Simulation summary

| crystal | functional | remark | single-path rate of place exchange between adatom and surface atom at 25 °C [s⁻¹] | single-path rate of place exchange between adatom and surface atom at 100 °C [s⁻¹] | single-path rate of place exchange between adatom and surface atom at 250 °C [s⁻¹] | single-path rate of place exchange between adatom and surface atom at 400 °C [s⁻¹] |
|---|---|---|---|---|---|---|
| one Mo atom adsorbed on the Cu(100) slab with an applied equibiaxial tensile strain of 1.5% | transition-state theory on r²SCAN+rVV10 | not checked against measurements; the prefactor is assumed, and may be tenfold off | 0.23 | 96 | 95000 | 4.4e+06 |